Calculated properties

## orthorhombic Ti4Si3Ge (space group Fmmm)
DFT (r2SCAN) results
density of states within about 0.4 eV of the Fermi energy: 0.559 states/eV per atom